Computed values

[r2SCAN+D3(BJ)] InAlGaSbAs2 (C2, monoclinic) (remark: doubtful: it includes the strain energy of another functional's geometry): InAl2SbAs2–InGa2SbAs2 mixing energy (Imm2 endmembers as reference) = 2.079 meV/atom